First-principles data

When the reaction C4H10O3P* + H2 → BuPO3H2 + H* at a full inhibitor layer of butylphosphonic acid (bound by BuPO3H2 → PC4H10O3* + ½ H2; 5.4 per nm²) on clean Cu(111) surface (surface cell area 1.48 nm²) is calculated with optB88-vdW//r²SCAN+rVV10 (remark: r2SCAN+rVV10 missed its lab check on layers' densities and losses; the saddle may be that of another motion; the top comes before the co-reactant splits), the saddle-point energy relative to the isolated reactants is 0.97 eV.
When the Σ75 (7-51)[11-2] symmetric tilt grain boundary in bcc W is calculated with PBEsol (remark: not checked against measurements), the work of separation per unit area is 5.14 J m-2.